Simulation summary

Calculations on an O atom (bonded to B and C; one of 3 alike) of gaseous trimethoxyborane (B(OMe)3) (gas phase, single molecule) with r2SCAN+rVV10 yield a bond length O-B of 1.36 Å and a bond length O-C of 1.42 Å.
With HSE06 at r2SCAN's lattice, we obtain for O in an interstitial position neighboring B replacing C in 4H-SiC (4H, q = -1, Cs symmetry) a bond length O-B (at the defect) of 1.427 Å.